Calculated properties

atomic H adsorbed on Si-terminated tetragonal WSi2(112) precovered with 12.1 F per nm², 1.24 nm² cell / optB88-vdW//rev-vdW-DF2 (remark: the same calculation in rev-vdW-DF2 missed its lab check on clean surfaces; the surface itself rearranges; the layer has a lower arrangement that the search missed; the search may have missed a lower arrangement of the layer; may include a further rebuilding of the surface) / formation energy (against H2(g)) -0.36 eV / change in adsorption energy from the clean surface (positive if weaker) 0.22 eV
monoclinic hafnium(IV) oxide (P2_1/c), Ir dopant on a Hf site (Ir_Hf), charge -2, spin 1/2, about C1 symmetry, nucleus: O with 3 Hf at 2.04 to 2.13 Å, 3.03 Å from the atom with the most spin / PBEsol on HSE06 geometries (remark: this charge is never the stable one) / isotropic ¹⁷O hyperfine coupling a -5.58 MHz / axial ¹⁷O hyperfine coupling b (A∥ = a + 2b) -1.61 MHz / net spin on the atom (in its Voronoi cell) 0.011 electrons
α-cristobalite SiO2(101) with 4.9 single silanols per nm², C atom (in C10H10O3Y; bonded to H, 2 C and Y; C-C 1.40 Å, C-Y 2.64 Å) of the adsorbed product of the step O-Y(C5H5)2* + O3 → O-Y(C5H5)(C5H5O3)* (earlier: YCp3 binds at O-H and loses Cp as CpH), coverage 0.61 per nm² / HSE06 ΔSCF on r2SCAN+rVV10 geometries (remark: not checked against measurements; the product may have lower forms) / core-level C 1s binding-energy shift (relative to C bonded to H, 2 C and Y in gaseous YCp3) 0.80 eV
otherwise clean InN(10-10), reaction SiH3* → SiH2* + H* (decomposition of an adsorbed fragment; the group's H moves to a surface N atom that is two bonds from its site, and its Si atom bonds to a surface In atom that is three or more bonds from its site) at two bonded surface atoms (In-H and N-SiH3), 1.61 nm² cell / HSE06-D3(BJ)//r2SCAN+rVV10 (remark: not checked against measurements; other bonds change too; the product isn't quite the equation's) / reaction energy 0.25 eV
tetragonal moly disilicide (I4/mmm), Mo excess of 0.2 at.% / PBEsol + dilute-defect thermodynamics (remark: the same calculation in r2SCAN missed its lab check on diffusion in compounds; may not be converged with the cell's size) / effective activation energy at 300 °C of diffusion by the Si vacancy, formation plus migration (in the basal plane) 1.58 eV / effective activation energy at 300 °C of diffusion by the Mo antisite-vacancy pair, formation plus migration (in the basal plane) 1.25 eV / effective activation energy at 300 °C of diffusion by the Si interstitial, formation plus migration (in the basal plane) 6.89 eV
zinc monoselenide, Nb dopant on a Zn site (Nb_Zn) / r2SCAN / distance from the Nb atom to its nearest neighbour, Se (charge +1) 2.56 Å / displacement of the Nb atom from the lattice site (charge +1) 0.06 Å / distance from the Nb atom to its nearest neighbour, Se (charge 0) 2.57 Å / displacement of the Nb atom from the lattice site (charge 0) 0.18 Å
surface reaction cyclo[CCCHCHCHCH](ads) → cyclo[CCCCHCHCH](ads) + H(ads) on Rh(100) / RPBE//rev-vdW-DF2 / activation barrier from the adsorbed reactant 1.67 eV
clean Cu2O(111) slab, C atom (bonded to O and Mo; one of 4 alike) of intact adsorbed Mo(CO)6, coverage = 0.81/nm2 / PBEsol ΔSCF on r2SCAN+rVV10 geometries (remark: not checked against measurements; another termination may be more stable; the surface is metastable, as it has a lower form; partly dissociated, with a bond stretched by over 18%; includes a rearrangement of the slab; a bond of the surface opens; less sure, as electrons probably drifted into a level that the hole pulls down) / core-level C 1s binding-energy shift (relative to C bonded to O and Mo in gaseous hexacarbonylmolybdenum) -1.51 eV